First-principles data

1. (11-20)-oriented GaAlSbAs surface (R3m): r2SCAN+rVV10 surface energy 0.70 J/m²
2. Li2SrI4 (Cmmm), (201) surface: r2SCAN+rVV10 surface energy 0.20 J/m²
3. (110)-oriented PdInSb surface (F-43m): r2SCAN surface energy 0.62 J/m²
4. (01-12)-oriented InSbSe surface (P-3m1): r2SCAN+rVV10 (remark: perhaps lowered by a distortion) surface energy 0.44 J/m²
5. (10-10)-oriented Ca7SnTa12O38 surface (R3): r2SCAN surface energy 0.96 J/m²
6. (111)-oriented anti-Th3P4-type La4Sb3 surface: r2SCAN surface energy 0.92 J/m²
7. (0001)-oriented Co2Al surface (P-3m1): r2SCAN surface energy 2.44 J/m²
8. (311)-oriented Ti4Hg2N surface (Fd-3m): PBEsol surface energy 1.50 J/m²